Compound & Space group & Case & Method & Result & measured \\
\hline
TiNa2Cl6 & Fm-3m, #225 & - & GGA-PBE & ρ 2.223 g/cm^3; average nearest-neighbor distance 2.590 Å; unit-cell parameter a 9.712 Å; mean distance between the sodium site and the 12 closest atoms 3.435 Å & - \\
LiNbS3 & R-3c & - & GGA-PBEsol & ρ 3.408 g/cm^3; average nearest-neighbor distance 2.415 Å; unit-cell parameter a 6.402 Å; cell parameter along the c axis 16.15 Å; mean distance between the sulfur site and the 3 closest atoms 2.417 Å & - \\
cubic SrTiO3 & Pm-3m & +2% biaxial strain in the (001) plane & GGA-PBEsol & ρ 5.008 g/cm^3; average nearest-neighbor distance 2.119 Å; smallest first-neighbour distance of strontium 2.767 Å; maximum first-shell bond length around strontium 2.810 Å; strain perpendicular to the (001) plane -1.106 % & unstrained SrTiO3 (Pm-3m): density = 5.13 g/cm³ (synthetic) \\
Al2Ni7Si2 & P-6m2, #187 & - & GGA-PBEsol & ρ 6.832 g/cm^3; average nearest-neighbor distance 2.316 Å; unit-cell parameter a 3.869 Å; cell parameter along the c axis 9.767 Å; mean distance between the silicon site and the 10 closest atoms 2.445 Å & - \\
MgSn2Zn3Se6 & P31m & - & DFT-LDA & ρ 4.975 g/cm^3; average nearest-neighbor distance 2.490 Å; unit-cell parameter a 6.890 Å; cell parameter along the c axis 7.564 Å; mean distance between the tin site and the 4 closest atoms 2.840 Å & - \\
high quartz (SiO2) & - & - & r²SCAN & ρ 2.433 g/cm^3; average nearest-neighbor distance 1.609 Å; unit-cell parameter a 5.062 Å; cell parameter along the c axis 5.544 Å; closest interatomic contact involving silicon 1.609 Å & density = 2.53 g/cm³ (β-quartz), a = 5.01, c = 5.47 Å (high quartz (hexagonal), high-temperature form) \\
SnTiBa2O6 & P4/mmm, #123 & - & GGA-PBEsol & ρ 6.659 g/cm^3; average nearest-neighbor distance 2.166 Å; unit-cell parameter a 4.068 Å; cell parameter along the c axis 8.098 Å; average first-shell bond length around the Ba site 2.864 Å & - \\
CuAl & R-3m, #166 & - & GGA-PBEsol & ρ 5.610 g/cm^3; average nearest-neighbor distance 2.586 Å; unit-cell parameter a 2.755 Å; cell parameter along the c axis 12.23 Å; mean distance between the aluminum site and the 12 closest atoms 2.670 Å & CuAl (body-centered orthorhombic): density = 5.13 g/cm³ \\
MoHfTiSi6 & P2, #3 & - & r²SCAN & ρ 6.286 g/cm^3; average nearest-neighbor distance 2.551 Å; unit-cell parameter a 4.750 Å; cell length b 6.572 Å; cell parameter along the c axis 4.766 Å; β (conventional cell) 119.4 ° & - \\
GaAlSc2N4 & Pmmm, #47 & - & GGA-PBEsol & ρ 4.938 g/cm^3; average nearest-neighbor distance 2.148 Å; unit-cell parameter a 3.062 Å; cell length b 4.346 Å; cell parameter along the c axis 6.131 Å; mean distance between the aluminum site and the 6 closest atoms 2.136 Å & - \\
Al4NiCo3 & R3, #146 & - & GGA-PBE & ρ 5.849 g/cm^3; average nearest-neighbor distance 2.394 Å; unit-cell parameter a 6.516 Å; cell parameter along the c axis 7.956 Å; mean distance between the aluminum site and the 13 closest atoms 2.643 Å & - \\
TiZrSr2O6 & P4mm, #99 & - & GGA-PBEsol & ρ 5.213 g/cm^3; average nearest-neighbor distance 2.101 Å; unit-cell parameter a 4.003 Å; cell parameter along the c axis 8.156 Å; closest interatomic contact involving titanium 1.812 Å & - \\
HgZnSeTe & P3m1 & - & r²SCAN & ρ 6.774 g/cm^3; average nearest-neighbor distance 2.612 Å; unit-cell parameter a 4.308 Å; cell parameter along the c axis 7.206 Å; mean distance between the selenium site and the 4 closest atoms 2.593 Å & - \\
WPbS3Se & P3m1, #156 & - & rev-vdW-DF2 & ρ 7.175 g/cm^3; average nearest-neighbor distance 2.578 Å; unit-cell parameter a 3.562 Å; cell parameter along the c axis 11.92 Å; mean distance between the lead site and the 6 closest atoms 2.645 Å & - \\
SnZnMgSe4 & Ama2, #40 & - & GGA-PBEsol & ρ 4.705 g/cm^3; average nearest-neighbor distance 2.497 Å; unit-cell parameter a 8.117 Å; cell length b 8.147 Å; cell parameter along the c axis 11.19 Å & - \\
HfZr3O8 & C2/c, #15 & - & GGA-PBEsol & ρ 7.282 g/cm^3; average nearest-neighbor distance 2.067 Å; unit-cell parameter a 7.156 Å; cell length b 20.66 Å; cell parameter along the c axis 5.060 Å; β (conventional cell) 135.0 ° & - \\